First-principles data

Ti4Fe3Ni in Pmmm by r²SCAN => computed energy band gap 0.0 eV
Ca2Na3O6Ru in C2/m by r²SCAN => splitting between the top valence band and the next same-spin band 0.06 eV
As2InLi3O8 in C2/m by r²SCAN shifted to the HSE06 gap => nb(589 nm) 1.77, refractive index (589 nm, 22° from c) 1.77, refractive index at 589 nm in a direction 22° from the a axis 1.81
AlGa6Zr in Cmmm by r²SCAN => Zr 4d partial density of states at the Fermi level per eV per Zr atom 0.78, Ga 4s partial density of states at the Fermi level per eV per Ga atom 0.079, Ga 4p partial density of states at the Fermi level per eV per Ga atom 0.19, Al 3p partial density of states at the Fermi level per eV per Al atom 0.17
Rh4ScY3 in P4/mmm by r²SCAN => average partial charge on yttrium by Bader partitioning 1.60 e, average partial charge on scandium by Bader partitioning 1.59 e, average partial charge on rhodium by Bader partitioning -1.60 e
BiInMg in F-43m by r²SCAN+rVV10 => ΔEf -0.1 eV/atom
C11H11BrO2S in P-1 by r²SCAN+rVV10 => conduction-band density-of-states effective mass 5.4 m_e, NC (300 K) 3.1e+20 cm^-3, splitting between the lowest and second-lowest conduction bands 0.12 eV, effective mass of a hole (m*h) 3.2 m_e, mh* (DOS) 3.3 m_e, effective density of states at the valence band edge at 300 K 1.5e+20 cm^-3
YCo2Zn3 in Imma by r²SCAN => Vzz(Y) 10.3 ×10²¹ V/m², EFG asymmetry parameter η at the Y site 0.24, Vzz(Co) 2.45 ×10²¹ V/m², EFG asymmetry parameter η at the Co site 0.62, absolute value of the nuclear quadrupole coupling constant of cobalt 24.9 MHz, Co NQR frequency ν_NQR (highest line) 5.11 MHz
Er4NiGa12 in Im-3m by r²SCAN => per-atom electron population of the occupied Ga(4p) states 2.0, occupied Ga 4p band centre relative to EF -3.62 eV
Mg13Rh in C2/m by r²SCAN => ΔEf -0.1 eV/atom
AsGe2S3Sc6 in C2/m by r²SCAN => colour parameter L* 70, a* -1, yellowness (b*) 5, CIELAB chroma C* 5
Ba3FeO9Ta2 in C2/m by r²SCAN+U => T_MFA 4.4 K, θCW -5.6 K